First-principles data

| crystal | symmetry | system | functional | remark | result |
|---|---|---|---|---|---|
| Co2Pt2Cu3 | R3m | - | PET-OMat-S (machine-learned potential) | - | shear modulus (Hill average) 74.32 GPa; Young's modulus (Hill average) 196.2 GPa; elastic constant C11 323.4 GPa; elastic constant C12 132.0 GPa; elastic constant C13 110.0 GPa; elastic constant C33 288.6 GPa |
| orpiment (arsenic trisulfide) | - | antimony incorporated on the sulfur sublattice (site 1 of 3), 1/24 substitution | rVV10 | - | net spin moment of the cell 1 μB; largest spin moment on one atom 0.308 μB |
| Ca3IrIn3Ge2 | P31m | arsenic incorporated on the germanium sublattice, 1/6 substitution | DFT-PBEsol | - | density of states within about 0.4 eV of the Fermi level 0.496 states/eV per atom |
| Na2AuCoO4 | Amm2 | chlorine incorporated on the oxygen sublattice (5-fold site), 1/16 substitution | r²SCAN+rVV10 | not the ground state | net spin moment of the cell 9 μB; largest spin moment on one atom 2.491 μB |
| Pd5Au4Ag2 | P-1 | - | DFT (r2SCAN) | - | lattice constant a 4.914 Å; lattice constant b 4.943 Å; lattice constant c 7.494 Å |
| SrPd2GaSi | P4/nmm | indium incorporated on the silicon sublattice, 1/8 substitution | r²SCAN+rVV10+SOC | doubtful: it includes the strain energy of another functional's geometry | substitution energy 0.11 eV |
| MgLaSn | P4/nmm | (100) slab, 9.2 Å slab | DFT (r2SCAN) | - | surface energy 0.96 J/m² |
| HfNi4P2 | P4_2/mnm | (001) slab, 3.5 Å slab | hybrid DFT (HSE06) | doubtful | electron affinity 4.57 eV |
| AgCu2Al4 | I4mm | (100) slab, 4.1 Å slab | DFT (r2SCAN) | doubtful: the cell's symmetry or starting geometry may have kept it from a lower structure | density of states within about 0.2 eV of the Fermi level 0.332 states/eV per atom |
| Ge3Si11C2 | P1 | nitrogen incorporated on the carbon sublattice (next to 4 Si), 1/4 substitution | DFT (r2SCAN) | doubtful: a label or description may not fit the structure that was computed | mean distance from the doped site to its 4 nearest neighbours 2.109 Å |
| BaMg2Sb2 | C2/c | As substituting for Sb, 1 in 16 | MACE-MPA-0 (machine-learned potential) | - | substitution energy -0.38 eV |
| MgHgZn2Te4 | I-4 | - | hybrid DFT (HSE06) | - | bulk modulus 43 GPa |
| Li6P2Te7Se | Pm | - | DFT (r2SCAN) | - | formation energy -0.62 eV per atom |
| Sr5CaZn6 | Cmmm | - | DFT-PBEsol | without LO-TO splitting | highest zone-center phonon frequency 152 cm⁻¹ |
| NbRuC | P4/nmm | - | DFT-PBEsol | - | bulk modulus 294 GPa |
| NbMo2 | I4/mmm | (001) slab, 14.3 Å slab | DFT-PBEsol | - | surface energy 3.97 J/m² |
| Hf3ZrS7Te | P3m1 | tantalum incorporated on the zirconium sublattice, 1/4 substitution | r²SCAN-L | doubtful: it includes the strain energy of another functional's geometry | substitution energy 1.77 eV |
| FeCoNi | Pnma | (001) surface, 7.4 Å film | DFT-PBEsol | - | surface energy 2.72 J/m² |
| Pt13Ag3 | P-6m2 | Au substituting for Pt (next to 2 Ag and 10 Pt), 1 in 26 | PET-OMat-S (machine-learned potential) | - | substitution energy 0.13 eV |
| Sn2SiSeS3 | Cm | - | DFT (r2SCAN) | - | volume 28.4 Å³ per atom |
| Ti5TaIr2 | P-4m2 | - | MS-PBEl | - | density of states within about 0.4 eV of the Fermi level 1.123 states/eV per atom |
| ScBiSb2Se6 | Cm | sheet, 2 layers | r²SCAN+D3(BJ) | - | hole mass (harmonic mean over directions) 0.940 m_e |
| TiMnO4 | P2_1/c | neutral missing titanium atom, 36-atom host supercell, chemical potentials taken from the elemental phases | r²SCAN+rVV10 | - | formation energy 15.05 eV |
| Ni2Mn3O8 | C2/m | iron incorporated on the nickel sublattice, 1/8 substitution | DFT (r2SCAN) | - | lattice constant a 9.330 Å; lattice constant b 5.666 Å; lattice constant c 4.857 Å; mean distance from the doped site to its 5 nearest neighbours 2.001 Å; change in volume per atom 0.608 % |